With MACE-MPA-0 (machine-learned potential), we obtain for the (110) face of AuCu2Al [Pmmm] (4.4 Å thick film) a specific surface energy of 0.8 J m-2. With PET-OMat-S (machine-learned potential), we obtain for the (010) face of NiCu2 [Immm] (9.0 Å thick film) a specific surface energy of 1.9 J m-2. Calculations on the (001) face of β-beryllium monoxide (6.7 Å thick film) with PBE+D3 (remark: doubtful: it includes the strain energy of another functional's geometry) yield a specific surface energy of 2.1 J m-2. With PET-OMat-S (machine-learned potential), we obtain for the (110) face of TaNiSi [F-43m] (4.0 Å thick film) a specific surface energy of 1.9 J m-2. Calculations on the (100) face of PtNiSi2 [Pmn21] (7.0 Å thick film) with PET-OMat-S (machine-learned potential) yield a specific surface energy of 1.5 J m-2. Calculations on the (010) face of In3Al2GaP3As3 [Cm] (18.4 Å thick film) with PET-OMAD-S (machine-learned potential) yield a specific surface energy of 0.7 J m-2. With EAM (force field), we obtain for the (110) face of TaTi [Pm-3m] (9.3 Å thick film) a specific surface energy of 1.7 J m-2. With DFT-PBE, we obtain for the (100) face of MnP-type platinum monogermanide [Pnma] (11.4 Å thick film) (remark: doubtful: it includes the strain energy of another functional's geometry) a specific surface energy of 1.2 J m-2. With DFT-r2SCAN, we obtain for the (001) surface of HfZr3O8 [Immm] (10.4 Å film) a specific surface energy of 1.3 J m-2. Calculations on the (11-20) surface of B2NP [R3m] (10.1 Å film) with PET-OMat-S (machine-learned potential) yield a specific surface energy of 0.3 J m-2. With rigid-ion Morse (force field), we obtain for the (001) face of titanium(IV) oxide-II [Pbcn] (7.3 Å thick film) a specific surface energy of 1.7 J m-2. In experiments on TiO2 (rutile, P42/mnm), the mean surface energy is 2.2 J/m² (anhydrous surface). Calculations on the (110) face of chalcopyrite silver selenogallate (6.4 Å thick film) with DFT-PBEsol yield a specific surface energy of 0.4 J m-2. With DFT-PBEsol, we obtain for the (10-10) surface of SrCaMg4 [P63mc] (5.5 Å film) a specific surface energy of 0.6 J m-2. Calculations on the (11-20) surface of PbSiGe2 [R3m] (6.3 Å film) with PET-MAD-S 1.6 (machine-learned potential) yield a specific surface energy of 0.7 J m-2. Calculations on the (10-10) face of Pt2Al3 [P-3m1] (10.9 Å thick film) with r2SCAN+D3(BJ)-ATM yield a specific surface energy of 2.3 J m-2. Calculations on the (11-20) face of ordered Hf0.5Zr0.5N [P-6m2] (9.4 Å thick film) with PET-MAD-S 1.6 (machine-learned potential) yield a specific surface energy of 2.7 J m-2.